First-principles data

formula; symmetry; system; method; remark; result
*N2H4 → *NH2NH + *H on NH*-precovered Mo(110), 12.5 NH* nm⁻²; -; A = 1.12 nm²; harmonic transition-state theory on optB88-vdW//rev-vdW-DF2; "the same calculation in rev-vdW-DF2 missed its lab check on clean surfaces' barriers; the barrier may be too high, as the path starts above the reactants' lowest state"; "lg(k_fwd/s⁻¹) at 200 °C 2.3; lg(k_fwd/s⁻¹) at 300 °C 4.0; lg(k_fwd/s⁻¹) at 400 °C 5.2; log10 of the reverse rate coefficient in s⁻¹ per surface site at 300 °C, for unit coverages of the reacting species -0.6"
copper; Fm-3m; r2SCAN-relaxed structure; GGA-PBEsol; -; ⟨v_F⟩ 10.9 ×10⁵ m/s